Computed values

When the v_Al (q = 0) defect in Al₂LiRh (Fm-3m, #225) (32-atom simulation cell, with respect to the elemental phases) is calculated with r2SCAN meta-GGA, the formation energy is 2.15 eV.
When a neutral Al vacancy in GaAlAsSb (R3m) (under +0.8% of biaxial strain in the (0001) plane (on the ordered crystal's own axes), 28-atom cell, from the pure elements) is calculated with DFT (PBE) (remark: doubtful), the formation energy is 2.92 eV.
We ran DFT (PBE) on the Oᵢ (q = 0) defect in zinc-blende cadmium telluride (F-43m, #216) (cadmium-rich, 32 atoms/cell) and found that its formation energy is -0.09 eV.
We ran MACE-MPA-0 (machine-learned potential) on a neutral Ga vacancy in LuIn2GaO6 (R3) (40-atom cell, from the pure elements) and found that its formation energy is 8.56 eV.
We ran r2SCAN+D3(BJ) on the W_Mo (q = 0) defect in ordered W₀.₅Mo₀.₅S₂ (Pm, #6) (36-atom simulation cell, with respect to the elemental phases) and found that its formation energy is 0.21 eV.
We ran DFT (PBE) on the v_Se (q = 0) defect (4-fold site) in a sheet of HfSe₆Sr (32-atom simulation cell, with respect to the elemental phases) (remark: doubtful) and found that its formation energy is 0.38 eV.
When the S_Se (q = 0) defect in CdMgSSe (R3m, #160) (28-atom simulation cell, with respect to the elemental phases) is calculated with MACE-MPA-0+D3(BJ) (machine-learned potential), the formation energy is -0.36 eV.
We ran r2SCAN meta-GGA on the Ru_Hf (q = 0) defect in HfRu₂Si₂Sr (P4mm, #99) (24-atom simulation cell, with respect to the elemental phases) (remark: doubtful: it includes the strain energy of another functional's geometry) and found that its formation energy is 2.39 eV.
When a neutral Bi-on-Sb antisite in a sheet of SnBiSbS4 (28-atom cell, from the pure elements) is calculated with DFT (PBEsol), the formation energy is -0.32 eV.
When the Se_S (q = 0) defect (next to 3 Cd and 1 Zn) in CdS₃SeZn₃ (P3m1, #156) (+3% biaxial epitaxial strain on (0001) (ordered-phase indexing), 32-atom simulation cell, elemental phases as reference) is calculated with DFT (PBEsol), the formation energy is 0.31 eV.
We ran DFT (PBEsol) on a neutral As vacancy in BaZnAsF (P4/nmm) (32-atom cell, from the pure elements) (remark: doubtful) and found that its formation energy is 2.44 eV.
When the Cᵢ (q = 0) defect in niobium monosulfide (P-3m1, #164) (niobium-rich, 36 atoms/cell) is calculated with PET-OMat-S (machine-learned potential), the formation energy is 3.07 eV.
We ran DFT (PBEsol) on a neutral Cs vacancy in vacancy-ordered double perovskite Cs2SnBr6 (Fm-3m) (36-atom cell, from the pure elements) and found that its formation energy is 5.01 eV.
When a neutral Sb-on-Te antisite (6-fold site) in GeSb2Se2Te2 (R3m) (28-atom cell, from the pure elements) is calculated with SevenNet-0 (machine-learned potential) (remark: doubtful: it includes the strain energy of another functional's geometry), the formation energy is -0.46 eV.
We ran r2SCAN meta-GGA on a neutral Ba vacancy in BaTiO3 (Amm2) (under +2.4% of biaxial strain in the (001) plane, 30-atom cell, from the pure elements) (remark: doubtful: it includes the strain energy of another functional's geometry) and found that its formation energy is 9.84 eV.
When the v_Ga (q = 0) defect (site 2 of 3) in Ga₅InN₆ (R3, #146) (24-atom simulation cell, with respect to the elemental phases) is calculated with DFT-LDA (remark: doubtful: it includes the strain energy of another functional's geometry), the formation energy is 8.23 eV.
When the v_O (q = 0) defect (site 3 of 3) in ordered Ge₀.₂₅Si₀.₇₅O₂ (Cmmm, #65) (24-atom simulation cell, with respect to the elemental phases) is calculated with PBE+D3(BJ) (remark: doubtful: it includes the strain energy of another functional's geometry), the formation energy is 4.77 eV.
When the As_Ga (q = 0) defect (site 3 of 4) in AlAs₂Ga₂P (Pm, #6) (24-atom simulation cell, with respect to the elemental phases) is calculated with SevenNet-l3i5 (machine-learned potential), the formation energy is 1.30 eV.
We ran SevenNet-l3i5 (machine-learned potential) on the Ti_Mg (q = 0) defect in B₂MgO₆Ti (R-3, #148) (40-atom simulation cell, with respect to the elemental phases) and found that its formation energy is 0.68 eV.
We ran DFT-LDA on the Hᵢ (q = 0) defect in NbPdS₆Ta (Cm, #8) (27-atom simulation cell, with respect to the elemental phases) (remark: doubtful: it includes the strain energy of another functional's geometry) and found that its formation energy is -0.27 eV.
We ran DFT (PBEsol) on the v_Cu (q = 0) defect in CoCu (P-6m2, #187) (copper-rich, 36 atoms/cell) and found that its formation energy is 1.27 eV.
We ran DFT (PBEsol) on the Oᵢ (q = 0) defect in ordered Cd₀.₅Zn₀.₅O (Pmn2₁, #31) (32-atom simulation cell, with respect to the elemental phases) and found that its formation energy is 1.34 eV.
We ran r2SCAN+rVV10 on a neutral Se vacancy (site 3 of 4) in TiSn3S4Se4 (P3m1) (36-atom cell, from the pure elements) (remark: doubtful: it includes the strain energy of another functional's geometry) and found that its formation energy is 1.56 eV.
When the Sn_Ge (q = 0) defect (next to 1 Si and 3 Sn) in ordered Sn₀.₁₈₇₅Ge₀.₁₂₅Si₀.₆₈₇₅ (Cm, #8) (48-atom simulation cell, with respect to the elemental phases) is calculated with PET-OMat-S (machine-learned potential), the formation energy is 0.64 eV.
We ran WC on a neutral Al vacancy (site 5 of 5) in NbMoAl10 (P312) (36-atom cell, from the pure elements) (remark: doubtful: it includes the strain energy of another functional's geometry) and found that its formation energy is 2.31 eV.
When the v_I (q = 0) defect (next to 3 Pb) in I₄MgPb (P-3m1, #164) (24-atom simulation cell, with respect to the elemental phases) is calculated with MACE-MPA-0 (machine-learned potential) (remark: doubtful: it includes the strain energy of another functional's geometry), the formation energy is 1.54 eV.
We ran AM05 on the S_Sn (q = 0) defect (next to 3 S and 3 Se) in ordered SnS₁.₂₅Se₀.₇₅ (R3m, #160) (24-atom simulation cell, with respect to the elemental phases) (remark: doubtful: it includes the strain energy of another functional's geometry) and found that its formation energy is 2.54 eV.
We ran DFT (PBEsol) on the In_Al (q = 0) defect (site 1 of 2) in Al₂InO₆Sc (R3, #146) (40-atom simulation cell, with respect to the elemental phases) and found that its formation energy is 4.08 eV.
When the Te_Bi (q = 0) defect (site 1 of 3) in Bi₃GeSbTe₇ (P3m1, #156) (36-atom simulation cell, with respect to the elemental phases) is calculated with PET-MAD-S 1.6 (machine-learned potential) (remark: doubtful: it includes the strain energy of another functional's geometry), the formation energy is 1.23 eV.
We ran PBE+D3(BJ) on the v_Sn (q = 0) defect in cassiterite (tin dioxide) (oxygen-rich, 24 atoms/cell) (remark: doubtful: it includes the strain energy of another functional's geometry) and found that its formation energy is 7.04 eV.
When the v_S (q = 0) defect in GeSSeSn (R3m, #160) (28-atom simulation cell, with respect to the elemental phases) is calculated with DFT (PBEsol), the formation energy is 2.09 eV.
When a neutral Co-on-Ta antisite in TaIrCo2 (P4/mmm) (32-atom cell, from the pure elements) is calculated with r2SCAN meta-GGA (remark: doubtful: it includes the strain energy of another functional's geometry), the formation energy is 1.26 eV.